First-principles data

Calculations on chalcopyrite silver gallium telluride with hybrid DFT (HSE06) yield a magnetization M of 0.00 μ_B/atom.
With DFT (r2SCAN), we obtain for LiPdTe2 (space group R-3m) a magnetization M of 0.00 μ_B/atom.
Calculations on Ag3Sn3Ge2Sb6 (space group I-43m) with HSEsol yield a magnetization M of 0.00 μ_B/atom.
With DFT (r2SCAN), we obtain for Cu9Zn5 (space group R-3m) a magnetization M of 0.00 μ_B/atom.
Calculations on trigonal Rb₃O (space group P3̄m1, No. 164) with optB86b-vdW yield a magnetization M of 0.00 μ_B/atom.
With DFT (r2SCAN), we obtain for cubic MgHfNi₄ (space group F4̄3m, No. 216) a magnetization M of 0.00 μ_B/atom.
Calculations on tetragonal Ba₂Ag₃InSn₄ (space group P4̄m2, No. 115) with DFT (r2SCAN) yield a magnetization M of 0.00 μ_B/atom.
Calculations on cubic NaRuO₂ (space group Fd3̄m, No. 227) with SCAN yield a magnetization M of 0.25 μ_B/atom.
With hybrid DFT (HSE06), we obtain for GeBO3 (space group P21/c) a magnetization M of 0.00 μ_B/atom.
Calculations on tetragonal Cd₃SeS₂ (space group I4/mmm, No. 139) with r2SCAN+rVV10 yield a magnetization M of 0.00 μ_B/atom.
Calculations on tetragonal Li₂Ti₂NiPdIn₂ (space group P4̄m2, No. 115) with DFT (r2SCAN) yield a magnetization M of 0.00 μ_B/atom.
With r2SCAN+rVV10, we obtain for orthorhombic Rb₂SnBr₂F₂ (space group Pnma, No. 62) a magnetization M of 0.00 μ_B/atom.